We ran MVS on Ca2GeLaN (P4/mmm) and found that its D(E) averaged from about 0.4 eV below to about 0.4 eV above EF is 0.040 states/eV per atom.
We ran PBEsol on LaOs4Y (Pmma) (superlattice with 2/2 periodicity) and found that its D(E) averaged from about 0.4 eV below to about 0.4 eV above EF is 1.040 states/eV per atom, its isotropic shear modulus μ (Hill approximation) is 27.12 GPa, its Hill Young's modulus EH is 77.97 GPa, its ν_VRH is 0.438, its longitudinal sound velocity vl (polycrystalline) is 4.028 km/s and its polycrystalline transverse sound velocity is 1.343 km/s.
We ran PBEsol+D3 on AgAu (Pm-3m) (1 + 1 superlattice) and found that its D(E) averaged from about 0.4 eV below to about 0.4 eV above EF is 0.279 states/eV per atom.
We ran r²SCAN on AuCuGaLaSn (P4/nmm) (superlattice with 1/1 periodicity) and found that its D(E) averaged from about 0.4 eV below to about 0.4 eV above EF is 0.449 states/eV per atom.
When Cu3Ir (P63/mmc) is calculated with OFR2, the D(E) averaged from about 0.4 eV below to about 0.4 eV above EF is 0.913 states/eV per atom.
When CCrHfN (I-4m2) (superlattice with 1/1 periodicity) is calculated with r2SCAN+rVV10, the D(E) averaged from about 0.4 eV below to about 0.4 eV above EF is 0.244 states/eV per atom, the spin polarization P close to the Fermi level is 40.54 %, the maximum spin magnetic moment on a single atom is 2.562 μ_B and the local orbital moment on the most magnetic species is -0.010 μ_B.
We ran r²SCAN on Al3CuPtRu (Cmmm) (superlattice with 1/1 periodicity) and found that its D(E) averaged from about 0.4 eV below to about 0.4 eV above EF is 0.348 states/eV per atom.
We ran LDA on Ag2PdSe (Cmcm) and found that its D(E) averaged from about 0.4 eV below to about 0.4 eV above EF is 0.200 states/eV per atom.
We ran BEEF-vdW on SnMoO4 (I41md) and found that its D(E) averaged from about 0.4 eV below to about 0.4 eV above EF is 0.199 states/eV per atom, its spin polarization P close to the Fermi level is 81.77 % and its maximum spin magnetic moment on a single atom is 1.740 μ_B.
We ran BLYP on NbTaCo3Ag (R3m) and found that its D(E) averaged from about 0.4 eV below to about 0.4 eV above EF is 1.469 states/eV per atom.
We ran LAK on Ta2V2GeSi (P4mm) and found that its D(E) averaged from about 0.4 eV below to about 0.4 eV above EF is 0.504 states/eV per atom.
We ran vdW-DF3-opt2 on NiPtTa (C2/m) (superlattice with 2/2 periodicity) and found that its D(E) averaged from about 0.4 eV below to about 0.4 eV above EF is 0.481 states/eV per atom.
We ran v2-sregTM on Ga2LaPdSi (Imm2) and found that its D(E) averaged from about 0.4 eV below to about 0.4 eV above EF is 0.278 states/eV per atom.
We ran PBEsol on Sc2NAs (R-3m) and found that its D(E) averaged from about 0.4 eV below to about 0.4 eV above EF is 0.388 states/eV per atom.
We ran r²SCAN on LaAu2Sn2 (P4/nmm) (remark: doubtful) and found that its D(E) averaged from about 0.4 eV below to about 0.4 eV above EF is 0.358 states/eV per atom.
When CaCu2Sn2 (C2/m) is calculated with r²SCAN, the D(E) averaged from about 0.4 eV below to about 0.4 eV above EF is 0.342 states/eV per atom.
When Au2ScTi (Pmm2) (superlattice with 1/1 periodicity) is calculated with rMS-RPBEl, the D(E) averaged from about 0.4 eV below to about 0.4 eV above EF is 0.883 states/eV per atom, the spin polarization P close to the Fermi level is 26.74 % and the maximum spin magnetic moment on a single atom is 1.078 μ_B.
We ran LDA on ZrSnS2Te2 (Cm) and found that its D(E) averaged from about 0.4 eV below to about 0.4 eV above EF is 0.312 states/eV per atom.
When B1 SeZn is calculated with PBEsol, the D(E) averaged from about 0.4 eV below to about 0.4 eV above EF is 0.340 states/eV per atom.
When CaGeIrPtSi (Pmm2) (superlattice with 1/1 periodicity) is calculated with r²SCAN, the D(E) averaged from about 0.4 eV below to about 0.4 eV above EF is 0.340 states/eV per atom.
When Fe2MgNb (Fm-3m) is calculated with LDA, the D(E) averaged from about 0.4 eV below to about 0.4 eV above EF is 1.063 states/eV per atom, the spin polarization P close to the Fermi level is -24.45 % and the maximum spin magnetic moment on a single atom is 0.311 μ_B.
When AuGaZr (P63/mmc) is calculated with mBEEF, the D(E) averaged from about 0.4 eV below to about 0.4 eV above EF is 0.619 states/eV per atom.
When MnTiW2 (P4/nmm) is calculated with PBEsol, the D(E) averaged from about 0.4 eV below to about 0.4 eV above EF is 0.605 states/eV per atom.
We ran LDA on Ir2Rh2TaTiZn2 (P-4m2) (superlattice with 2/2 periodicity) (remark: doubtful: the average over energy may be far from the value at the Fermi level itself, and can even change the other way) and found that its D(E) averaged from about 0.4 eV below to about 0.4 eV above EF is 0.330 states/eV per atom.